First-principles data

formula  space group  case  functional  calculated Eg^dir [eV]
SrO3  Aea2  -  HSE06  4.478
indium aluminum nitride InAl5N6  R3  -  HSE06  4.297
Bi3Sr6IBr2  C2/m  +4.5% biaxial strain parallel to (001)  DD-RSH-CAM  1.696
pyrochlore Sc2Si2O7  Fd-3m  at 8 GPa  DD-r²SCANH  6.950